Simulation summary

- wurtzite ZnO (space group P63mc), Cu on Zn's site next to Si on Zn's site, charge +2, spin 1/2, about C1 symmetry, nucleus: Cu with 3 O at 1.88 to 1.89 Å, part of the defect and with the most spin: HSE06 hybrid DFT (remark: transition-metal guests' couplings missed their lab check; much of the isotropic part may be the PAW potential's error; the orbital term is left out, and may be large) principal ⁶³Cu hyperfine value (smallest in size) 7.00 MHz, principal ⁶³Cu hyperfine value (middle in size) 38.1 MHz, principal ⁶³Cu hyperfine value (largest in size) -830 MHz, core-polarization part of the isotropic ⁶³Cu hyperfine coupling -234 MHz